DFT results

Crystal; Space group; System; Method; Remark; Isotropic hfcc for ¹⁹⁵Pt [MHz]
diamond cubic Si; Fd-3m; defect pair of substitutional indium and substitutional platinum (InSi–PtSi), charge 0, spin 1/2, about Cs symmetry, nucleus: Pt with 3 Si at 2.32 to 2.34 Å and 1 In at 2.63 Å, part of the defect, 2.34 Å from the atom with the most spin; PBEsol on HSE06 geometries; "transition-metal guests' couplings missed their lab check; much of the isotropic part may be the PAW potential's error; the orbital term is left out, and may be large"; -80.4